Calculated properties

Calculations on the band of the rock of CH3 bonded to Ga (the higher in wavenumber of 2 such; 2 modes per cell) at the reacting site after the step Hf-O-H* + GaMe3 → Hf-O-GaMe2* + CH4 (earlier: HfCl4 binds at O-H and loses Cl as HCl, then H2O replaces the grafted group's Cl with OH, releasing HCl (three times)) on α-cristobalite SiO2(101) with 4.9 single silanols per nm² (1.6 nm² cell) with r²SCAN+rVV10 (remark: not checked against measurements; the product may have lower forms) yield an integrated IR absorption intensity per cell, polarised along the surface normal of 30 km/mol.
Calculations on the band of the antisymmetric deformation of GeH3 bonded to Ge (4 modes per cell) at the reacting site after the step Ge2H6(g) → GeH3* + GeH3* (at two bonded surface atoms (bare Ge and bare Ge)) on otherwise hydrogen-terminated Si(110) surface (lateral cell size 1.3 nm²) with GGA-PBEsol (remark: not checked against measurements; the product may have lower forms) yield an integrated IR absorption intensity per cell, polarised along the surface normal of 4.1 km/mol.